Relaxed structures from a DFT study of interstitial H at the Sb core of the 90° Shockley partial in GaSb (F-43m)

They can include metastable forms and reference structures, such as a clean host or a free molecule. Learned potentials proposed many of the starting structures, and made any amorphous part.

The defect in the dipole's cell (Ga288HSb288, charge +3), relaxed in r2SCAN:
577
Lattice="21.2393 -21.3152 0.0118 23.7565 21.3152 -0.032 0 0 17.3492" pbc="T T T"
Sb 22.116 -18.206 0.019
Ga 24.593 -17.312 0.015
Sb 24.476 -14.656 0.008
Sb 16.965 -14.645 0.018
Ga 19.471 -13.755 0.017
Sb 11.881 -11.108 0.023
Sb 19.436 -11.089 0.009
Ga 21.943 -10.208 0.003
Sb 21.976 -7.546 0.002
Ga 31.883 -6.761 0.009
Ga 24.482 -6.658 -0.005
Ga 9.312 -6.628 0.016
Sb 31.926 -4.131 0.005
Sb 9.218 -3.957 0.02
Sb 24.602 -3.996 -0.005
Sb 39.186 -4.046 0.027
Ga 4.157 -3.104 0.022
Ga 19.648 -3.107 -0.007
Sb 20.003 -0.456 -0.006
Sb 41.322 -0.463 0
Ga 1.237 0.452 0.037
Sb 38.343 3.042 0.018
Sb 22.854 3.108 -0.011
Sb 15.523 3.226 -0.004
Ga 25.383 4.011 -0.016
Ga 40.832 4.006 0.003
Ga 17.998 4.062 -0.009
Sb 33.104 6.576 0.012
Sb 18.075 6.695 0.001
Sb 25.505 6.67 -0.009
Ga 28.033 7.544 -0.006
Ga 35.632 7.506 0.002
Ga 20.56 7.578 -0.01
Sb 20.582 10.225 0
Sb 28.07 10.211 -0.005
Ga 15.615 11.056 0.017
Ga 23.072 11.118 -0.01
Ga 30.591 11.09 0.008
Sb 23.03 13.774 -0.007
Sb 30.561 13.765 -0.005
Ga 18.047 14.623 0.002
Ga 25.526 14.66 -0.011
Sb 25.414 17.319 -0.012
Ga 20.398 18.197 -0.002
Ga 34.419 -3.361 0.132
Sb 3.778 -0.446 0.098
Ga 8.594 0.429 0.078
Ga 38.788 0.378 0.105
Ga 33.084 3.872 0.051
Sb 15.585 13.694 0.057
Sb 34.354 -0.721 0.269
Ga 14.946 0.664 0.323
Ga 12.658 0.651 1.33
Sb 13.225 -3.865 2.008
Sb 11.881 3.147 2.025
Sb 30.634 -11.105 2.146
Ga 13.171 -6.561 2.098
Ga 15.848 -3.051 2.138
Sb 31.05 -0.492 2.127
Sb 23.712 -0.441 2.147
Ga 26.26 0.459 2.092
Sb 26.636 3.104 2.144
Ga 29.213 3.958 2.147
Ga 7.034 4.055 2.121
Ga 14.294 4.137 2.129
Ga 9.42 7.58 2.1
Sb 18.384 -18.199 2.191
Ga 20.87 -17.296 2.188
Sb 20.744 -14.641 2.18
Sb 28.186 -14.622 2.151
Ga 15.653 -13.8 2.187
Ga 23.234 -13.757 2.173
Sb 15.648 -11.109 2.173
Sb 23.192 -11.1 2.169
Ga 33.135 -10.285 2.157
Ga 10.625 -10.174 2.193
Ga 18.168 -10.21 2.179
Ga 25.68 -10.207 2.168
Sb 33.125 -7.66 2.159
Sb 25.705 -7.554 2.166
Sb 10.634 -7.473 2.181
Sb 18.207 -7.534 2.183
Ga 35.59 -6.758 2.249
Ga 20.732 -6.658 2.171
Ga 28.199 -6.681 2.155
Sb 5.459 -3.969 2.198
Sb 20.859 -3.992 2.178
Sb 28.296 -4.025 2.154
Ga 30.789 -3.155 2.165
Ga 23.385 -3.093 2.159
Ga 38.032 -3.061 2.202
Ga 7.97 -3.03 2.23
Sb 37.394 -0.504 2.164
Sb 16.404 -0.429 2.238
Ga 18.893 0.449 2.192
Ga 5.082 0.458 2.249
Ga 42.525 0.462 2.155
Sb 4.595 3.103 2.173
Sb 19.149 3.106 2.164
Ga 36.97 3.843 2.188
Ga 21.646 4.009 2.157
Sb 29.3 6.635 2.154
Sb 36.888 6.556 2.167
Sb 21.768 6.666 2.161
Sb 14.358 6.751 2.166
Ga 31.85 7.487 2.192
Ga 16.853 7.567 2.167
Ga 24.27 7.568 2.158
Sb 16.862 10.201 2.182
Sb 24.311 10.228 2.162
Sb 31.872 10.187 2.173
Ga 19.339 11.103 2.166
Ga 26.82 11.117 2.161
Sb 19.296 13.751 2.169
Sb 26.794 13.782 2.161
Ga 21.775 14.648 2.162
Ga 29.305 14.677 2.167
Sb 21.657 17.3 2.159
Ga 24.131 18.198 2.154
Sb 23.791 20.857 2.161
Sb 35.614 -4.125 2.325
Sb 34.322 2.978 2.264
Sb 7.67 -0.365 2.411
Ga 33.564 0.413 2.54
Sb 12.666 -0.381 3.864
Ga 12.063 -2.985 4.226
Ga 38.808 0.409 4.174
Ga 10.678 4.091 4.223
Sb 24.475 -14.654 4.343
Sb 16.974 -14.648 4.349
Ga 19.478 -13.758 4.347
Ga 26.954 -13.769 4.334
Sb 19.442 -11.095 4.342
Sb 26.903 -11.122 4.333
Ga 29.387 -10.258 4.316
Ga 14.391 -10.168 4.331
Ga 21.947 -10.213 4.337
Sb 21.982 -7.553 4.335
Sb 29.383 -7.625 4.324
Sb 14.408 -7.471 4.304
Ga 31.883 -6.85 4.321
Ga 24.482 -6.657 4.33
Ga 16.951 -6.613 4.348
Sb 31.887 -4.235 4.309
Sb 24.602 -4 4.326
Sb 39.223 -4.045 4.35
Ga 19.613 -3.085 4.341
Ga 27.107 -3.115 4.318
Sb 27.36 -0.458 4.304
Sb 41.342 -0.457 4.32
Ga 29.844 0.438 4.251
Ga 1.252 0.461 4.339
Ga 22.522 0.458 4.35
Sb 15.443 3.1 4.277
Sb 22.866 3.109 4.325
Sb 30.438 3.051 4.344
Sb 38.353 3.058 4.342
Sb 8.203 3.222 4.323
Ga 17.928 3.99 4.325
Ga 25.395 4.009 4.312
Ga 40.845 4.006 4.321
Sb 18.044 6.645 4.335
Sb 10.66 6.723 4.258
Sb 25.519 6.674 4.321
Ga 20.533 7.546 4.326
Ga 35.632 7.497 4.337
Ga 13.135 7.593 4.331
Ga 28.046 7.559 4.316
Sb 13.128 10.218 4.337
Sb 20.568 10.198 4.33
Sb 28.093 10.234 4.323
Ga 23.059 11.102 4.33
Ga 30.619 11.134 4.331
Sb 23.02 13.759 4.331
Sb 30.624 13.826 4.327
Ga 18.063 14.625 4.343
Ga 25.514 14.646 4.328
Sb 25.393 17.304 4.325
Ga 20.43 18.202 4.335
Sb 22.124 -18.201 4.357
Ga 24.602 -17.304 4.353
Sb 11.881 -11.115 4.355
Ga 9.39 -6.512 4.357
Sb 17.042 -3.936 4.358
Sb 9.408 -3.797 4.361
Ga 4.126 -3.116 4.355
Sb 3.762 -0.456 4.355
Sb 19.977 -0.435 4.416
Ga 15.147 0.426 4.386
Ga 33.074 3.867 4.432
Sb 33.098 6.572 4.39
Ga 15.625 11.053 4.352
Sb 15.607 13.682 4.379
Ga 34.306 -3.301 4.485
Ga 8.78 0.652 4.675
Sb 33.844 -0.709 4.999
Ga 11.064 0.636 5.69
Sb 31.181 -0.671 6.235
Sb 37.746 -0.48 6.422
Sb 11.83 3.123 6.375
Ga 9.428 7.57 6.44
Sb 18.371 -18.201 6.529
Ga 20.863 -17.303 6.528
Sb 20.738 -14.645 6.52
Sb 28.185 -14.613 6.52
Ga 23.232 -13.764 6.515
Ga 15.702 -13.749 6.514
Sb 15.67 -11.075 6.497
Sb 23.187 -11.106 6.51
Sb 30.637 -11.107 6.485
Ga 33.125 -10.252 6.514
Ga 10.625 -10.179 6.522
Ga 18.188 -10.199 6.508
Ga 25.675 -10.217 6.498
Sb 25.696 -7.567 6.501
Sb 33.121 -7.625 6.519
Sb 10.633 -7.48 6.522
Sb 18.223 -7.532 6.501
Ga 20.744 -6.657 6.501
Ga 28.192 -6.711 6.493
Ga 13.165 -6.563 6.491
Sb 28.262 -4.066 6.492
Sb 5.433 -4.001 6.515
Sb 20.871 -3.996 6.497
Sb 13.213 -3.866 6.476
Ga 30.755 -3.268 6.458
Ga 7.932 -3.054 6.51
Ga 23.396 -3.098 6.494
Ga 37.985 -3.147 6.504
Ga 15.804 -3.015 6.547
Sb 23.731 -0.448 6.509
Ga 26.235 0.479 6.486
Ga 42.559 0.466 6.473
Sb 4.592 3.118 6.513
Sb 19.125 3.094 6.5
Sb 26.616 3.121 6.492
Ga 14.31 4.002 6.46
Ga 21.636 3.996 6.487
Ga 29.173 4.003 6.479
Ga 37.06 3.975 6.519
Ga 7.044 4.066 6.519
Sb 36.953 6.646 6.503
Sb 14.339 6.652 6.482
Sb 21.762 6.658 6.496
Sb 29.283 6.667 6.496
Ga 16.824 7.535 6.5
Ga 31.826 7.53 6.525
Ga 24.269 7.554 6.489
Sb 16.851 10.178 6.519
Sb 24.308 10.214 6.496
Sb 31.863 10.215 6.508
Ga 19.336 11.075 6.498
Ga 26.817 11.098 6.493
Sb 19.306 13.721 6.497
Sb 26.783 13.763 6.494
Ga 21.778 14.646 6.502
Ga 29.292 14.65 6.491
Sb 21.674 17.302 6.502
Ga 24.146 18.207 6.502
Sb 23.848 20.873 6.5
Ga 35.61 -6.79 6.56
Sb 35.585 -4.161 6.609
Sb 7.337 -0.436 6.612
Ga 4.859 0.456 6.56
Ga 18.665 0.451 6.573
Sb 34.535 3.046 6.607
Sb 16.067 -0.352 6.73
Ga 35.296 0.476 6.876
Sb 11.057 -0.419 8.204
Ga 30.126 0.443 8.501
Sb 14.44 -7.516 8.64
Ga 11.724 -3.016 8.553
Sb 27.539 -0.456 8.576
Ga 38.909 0.421 8.587
Sb 30.476 3.086 8.617
Ga 10.691 4.076 8.555
Sb 10.649 6.705 8.61
Ga 13.136 7.549 8.643
Sb 22.124 -18.202 8.699
Ga 24.599 -17.305 8.693
Sb 16.97 -14.64 8.69
Sb 24.484 -14.648 8.684
Ga 19.477 -13.751 8.69
Ga 26.951 -13.716 8.675
Sb 11.881 -11.104 8.695
Sb 19.439 -11.086 8.683
Sb 26.919 -11.075 8.671
Ga 14.402 -10.199 8.669
Ga 21.946 -10.205 8.677
Ga 29.413 -10.214 8.652
Sb 29.432 -7.568 8.664
Sb 21.98 -7.542 8.677
Ga 24.486 -6.654 8.669
Ga 31.924 -6.706 8.679
Ga 9.311 -6.627 8.691
Ga 16.975 -6.648 8.672
Sb 31.974 -4.056 8.673
Sb 39.214 -4.09 8.656
Sb 9.217 -3.956 8.696
Sb 17.098 -3.982 8.667
Sb 24.608 -3.992 8.668
Ga 4.161 -3.106 8.702
Ga 19.646 -3.106 8.668
Ga 27.12 -3.098 8.653
Sb 20 -0.455 8.671
Sb 41.403 -0.462 8.653
Ga 1.262 0.457 8.734
Ga 22.51 0.464 8.652
Sb 8.267 3.107 8.659
Sb 22.852 3.111 8.664
Sb 38.354 3.054 8.688
Sb 15.522 3.226 8.67
Ga 33.084 3.899 8.712
Ga 25.381 4.015 8.658
Ga 40.848 4.014 8.675
Ga 17.997 4.063 8.664
Sb 33.101 6.595 8.682
Sb 18.074 6.696 8.672
Sb 25.503 6.673 8.666
Ga 28.03 7.548 8.668
Ga 35.632 7.513 8.667
Ga 20.56 7.578 8.665
Sb 13.132 10.178 8.654
Sb 20.582 10.224 8.673
Sb 28.068 10.214 8.67
Ga 15.618 11.048 8.687
Ga 23.074 11.115 8.666
Ga 30.59 11.092 8.679
Sb 15.594 13.684 8.724
Sb 23.033 13.769 8.671
Sb 30.56 13.766 8.669
Ga 18.066 14.585 8.66
Ga 25.529 14.657 8.668
Sb 25.419 17.316 8.669
Ga 20.414 18.186 8.667
Ga 34.477 -3.264 8.824
Sb 3.794 -0.447 8.785
Ga 8.592 0.429 8.755
Ga 14.945 0.664 8.998
Sb 35.008 -0.685 9.312
Ga 12.656 0.65 10.003
Sb 37.617 -0.655 10.628
Sb 13.225 -3.864 10.683
Sb 31.085 -0.501 10.749
Sb 11.881 3.146 10.699
Sb 28.186 -14.622 10.826
Ga 23.237 -13.754 10.848
Sb 15.647 -11.109 10.847
Sb 23.195 -11.098 10.843
Sb 30.631 -11.108 10.82
Ga 33.13 -10.292 10.828
Ga 25.683 -10.203 10.841
Sb 33.119 -7.667 10.832
Sb 25.712 -7.551 10.838
Ga 20.732 -6.657 10.845
Ga 28.207 -6.676 10.827
Ga 13.171 -6.559 10.772
Sb 28.303 -4.019 10.825
Ga 38.012 -3.268 10.846
Ga 30.799 -3.16 10.841
Ga 23.388 -3.091 10.831
Ga 15.849 -3.05 10.814
Sb 23.722 -0.44 10.816
Ga 26.275 0.46 10.753
Ga 42.521 0.47 10.84
Sb 19.148 3.109 10.839
Sb 26.637 3.107 10.814
Ga 36.938 3.849 10.843
Ga 21.645 4.013 10.834
Ga 29.213 3.962 10.818
Ga 7.035 4.055 10.797
Ga 14.294 4.136 10.803
Sb 29.299 6.639 10.826
Sb 36.884 6.561 10.833
Sb 14.358 6.749 10.84
Sb 21.766 6.669 10.838
Ga 9.419 7.578 10.774
Ga 16.854 7.562 10.84
Ga 24.27 7.568 10.835
Sb 24.311 10.227 10.84
Sb 31.871 10.195 10.846
Ga 19.341 11.098 10.843
Ga 26.82 11.116 10.838
Sb 19.297 13.744 10.847
Sb 26.794 13.78 10.84
Ga 21.776 14.643 10.839
Ga 29.305 14.675 10.844
Sb 21.658 17.296 10.837
Ga 24.13 18.197 10.833
Sb 23.786 20.857 10.846
Sb 18.388 -18.194 10.866
Ga 20.876 -17.293 10.866
Sb 20.745 -14.639 10.855
Ga 15.653 -13.801 10.858
Ga 10.626 -10.172 10.866
Ga 18.168 -10.21 10.853
Sb 10.635 -7.472 10.855
Sb 18.207 -7.534 10.857
Ga 35.595 -6.821 10.93
Sb 5.461 -3.972 10.878
Sb 20.861 -3.99 10.851
Ga 7.97 -3.031 10.907
Sb 16.403 -0.428 10.913
Ga 5.086 0.458 10.936
Ga 18.891 0.452 10.869
Sb 34.287 3.002 10.936
Sb 4.596 3.102 10.85
Ga 31.846 7.499 10.864
Sb 16.864 10.194 10.854
Sb 35.569 -4.194 11.012
Sb 7.672 -0.366 11.091
Ga 33.538 0.432 11.194
Sb 12.665 -0.381 12.539
Ga 12.064 -2.985 12.901
Sb 41.235 -0.463 12.945
Ga 29.873 0.438 12.885
Ga 38.66 0.443 12.934
Ga 10.678 4.088 12.897
Sb 10.659 6.719 12.931
Sb 22.124 -18.203 13.034
Ga 24.601 -17.305 13.029
Sb 16.964 -14.653 13.022
Sb 24.473 -14.655 13.018
Ga 19.473 -13.763 13.021
Ga 26.952 -13.77 13.009
Sb 11.882 -11.113 13.028
Sb 19.44 -11.099 13.016
Sb 26.901 -11.123 13.007
Ga 29.385 -10.259 12.991
Ga 14.392 -10.167 13.005
Ga 21.945 -10.215 13.01
Sb 21.982 -7.554 13.008
Sb 29.38 -7.626 12.998
Sb 14.409 -7.47 12.978
Ga 31.88 -6.855 12.997
Ga 24.482 -6.656 13.001
Ga 16.952 -6.612 13.022
Ga 9.391 -6.514 13.033
Sb 31.882 -4.239 12.989
Sb 24.605 -3.999 12.997
Sb 17.044 -3.936 13.032
Sb 9.41 -3.799 13.037
Ga 4.123 -3.117 13.033
Ga 19.615 -3.084 13.014
Ga 27.111 -3.11 12.989
Sb 3.752 -0.458 13.036
Sb 27.379 -0.455 12.964
Ga 1.236 0.458 13.028
Ga 22.528 0.458 13.019
Sb 15.443 3.1 12.952
Sb 22.867 3.109 12.998
Sb 30.438 3.056 13.013
Sb 38.317 3.09 13.005
Sb 8.203 3.22 12.998
Ga 17.928 3.991 13.001
Ga 25.398 4.008 12.986
Ga 40.838 3.999 12.993
Sb 18.043 6.646 13.012
Sb 25.52 6.672 12.996
Ga 20.532 7.549 13.004
Ga 35.631 7.499 13.011
Ga 13.133 7.589 13.005
Ga 28.048 7.557 12.993
Sb 13.125 10.211 13.01
Sb 20.565 10.202 13.012
Sb 28.094 10.231 12.999
Ga 15.627 11.028 13.029
Ga 23.057 11.103 13.008
Ga 30.619 11.133 13.009
Sb 23.016 13.759 13.012
Sb 30.625 13.824 13.004
Ga 18.06 14.607 13.025
Ga 25.511 14.646 13.005
Sb 25.39 17.304 13.004
Ga 20.412 18.2 13.001
Sb 39.213 -4.061 13.05
Sb 19.981 -0.434 13.088
Ga 15.146 0.427 13.061
Ga 33.061 3.897 13.11
Sb 33.093 6.591 13.063
Sb 15.611 13.652 13.063
Ga 34.296 -3.294 13.166
Ga 8.784 0.651 13.353
Sb 33.797 -0.698 13.612
Ga 11.066 0.636 14.366
Sb 31.138 -0.676 14.914
Ga 30.748 -3.283 15.145
Ga 42.454 0.45 15.147
Sb 11.831 3.124 15.05
Ga 14.311 4.003 15.135
Ga 9.425 7.564 15.113
Sb 18.353 -18.205 15.203
Ga 20.851 -17.31 15.2
Sb 20.729 -14.652 15.195
Sb 28.182 -14.617 15.195
Ga 23.224 -13.769 15.189
Ga 15.701 -13.748 15.192
Sb 15.67 -11.074 15.172
Sb 23.181 -11.111 15.184
Sb 30.631 -11.115 15.159
Ga 33.12 -10.263 15.187
Ga 10.627 -10.182 15.199
Ga 18.188 -10.199 15.182
Ga 25.67 -10.221 15.171
Sb 25.689 -7.571 15.173
Sb 33.109 -7.639 15.196
Sb 10.635 -7.482 15.198
Sb 18.224 -7.533 15.175
Ga 35.6 -6.814 15.231
Ga 20.745 -6.657 15.174
Ga 28.183 -6.715 15.167
Ga 13.166 -6.564 15.166
Sb 28.252 -4.069 15.167
Sb 5.433 -4.003 15.19
Sb 20.873 -3.997 15.17
Sb 13.215 -3.866 15.151
Ga 37.958 -3.159 15.204
Ga 7.932 -3.055 15.185
Ga 23.398 -3.1 15.166
Ga 15.805 -3.015 15.221
Sb 37.698 -0.492 15.189
Sb 23.737 -0.45 15.177
Ga 4.86 0.455 15.232
Ga 18.668 0.451 15.246
Ga 26.244 0.475 15.152
Sb 4.592 3.116 15.187
Sb 19.126 3.094 15.175
Sb 26.618 3.118 15.166
Ga 21.638 3.995 15.162
Ga 29.176 3.995 15.158
Ga 37.046 3.985 15.212
Ga 7.043 4.064 15.193
Sb 14.338 6.653 15.158
Sb 21.762 6.657 15.172
Sb 29.286 6.661 15.171
Sb 36.95 6.653 15.18
Ga 16.825 7.533 15.179
Ga 31.827 7.529 15.209
Ga 24.27 7.552 15.164
Sb 16.851 10.175 15.202
Sb 24.308 10.213 15.172
Sb 31.864 10.213 15.186
Ga 19.331 11.084 15.18
Ga 26.818 11.097 15.169
Sb 19.294 13.733 15.192
Sb 26.783 13.761 15.169
Ga 29.292 14.649 15.166
Ga 21.767 14.655 15.177
Sb 21.655 17.312 15.178
Ga 24.131 18.211 15.173
Sb 23.779 20.871 15.163
Sb 35.567 -4.19 15.276
Sb 7.338 -0.437 15.287
Sb 34.523 3.06 15.264
Sb 16.069 -0.352 15.404
Ga 35.261 0.489 15.441
H 32.769 -0.662 16.907
Sb 11.059 -0.419 16.878
Ga 11.725 -3.017 17.227
Ga 30.088 0.429 17.201
Ga 10.692 4.077 17.23
Ga 26.942 -13.729 17.349
Sb 26.904 -11.09 17.346
Ga 14.401 -10.202 17.345
Ga 29.396 -10.24 17.327
Sb 29.398 -7.602 17.34
Sb 14.44 -7.518 17.314
Ga 16.976 -6.65 17.346
Sb 17.099 -3.983 17.341
Ga 27.112 -3.104 17.333
Sb 27.51 -0.46 17.265
Ga 22.515 0.46 17.323
Sb 8.267 3.107 17.333
Sb 30.469 3.072 17.299
Sb 10.649 6.706 17.284
Ga 13.136 7.55 17.319
Sb 13.131 10.18 17.33
